Q: What does HSE06 give for a (010) film of Tl$_{2}$Se$_{5}$ (with a thickness of about 12 Å)?
A: The ionisation energy is 4.96 eV.

Q: What does r2SCAN give for the (010) surface plane of AgH$_{3}$NBr [P2$_{1}$/m] (5.9 Å thin film)?
A: The ionisation energy is 5.36 eV.

Q: What does rVV10 give for a sheet of CdSnSCl2 [Cmcm] (2 layers)?
A: The ionisation energy is 5.86 eV.

Q: What does PBEsol give for the (10$\bar{1}$0) surface plane of NiGaF$_{6}$ [R$\bar{3}$] (7.1 Å thin film)?
A: The ionisation energy is 8.65 eV.

Task: estimate the r2SCAN result for the (110) surface plane of ordered Ga$_{0.5}$Al$_{0.5}$Sb [Pca2$_{1}$] (10.6 Å thin film).
Answer: ionisation energy 4.50 eV

Q: What does HSE12s give for a sheet of SnTeS$_{4}$ [P2/m] (number of layers: 1)?
A: The ionisation energy is 6.28 eV.

Q: What does LDA give for a sheet of PbFCl-type PbFI (2L)?
A: The ionisation energy is 6.62 eV.

Experimentally, SiO2 (amorphous) has an ionisation energy of 9.4 eV.
Q: What does r2SCAN give for the (0001) surface plane of α-quartz SiO$_{2}$ (9.1 Å thin film)?
A: The ionisation energy is 8.70 eV.

Q: What does HSE06 give for the (001) surface plane of LiGdO$_{2}$ [Pnma] (7.9 Å thin film)?
A: The ionisation energy is 5.19 eV.

Task: estimate the HSEsol result for a (11-20) film of Sr$_{2}$AsI (thickness ≈ 9 Å, indices referred to the ordered cell).
Answer: ionisation energy 3.87 eV

Q: What does LDA give for the (100) surface plane of ordered Mg$_{0.4}$Zn$_{0.6}$S [Imm2] (3.9 Å thin film)?
A: The ionisation energy is 6.48 eV.

Task: estimate the r2SCAN+rVV10 result for the (100) surface plane of Pb$_{2}$CdS$_{3}$ [Imm2] (8.4 Å thin film).
Answer: ionisation energy 5.00 eV

Q: What does r2SCAN give for a (010) film of SrYAuSe$_{3}$ (film thickness ~8 Å, plane indexed on the ordered lattice, S replacing the outermost Se atoms)?
A: The ionisation energy is 5.73 eV.

Task: estimate the PBEsol result for the (010) surface plane of BaSI [C2/m] (9.5 Å thin film).
Answer: ionisation energy 4.39 eV

Task: estimate the HSE12s result for a sheet of WMoS2Te2 (remark: doubtful).
Answer: ionisation energy 4.79 eV

Q: What does HSE06 give for the (11$\bar{2}$0) surface plane of Pb$_{2}$Cd$_{2}$SnSe$_{5}$ [R$\bar{3}$m] (4.2 Å thin film)?
A: The ionisation energy is 5.39 eV.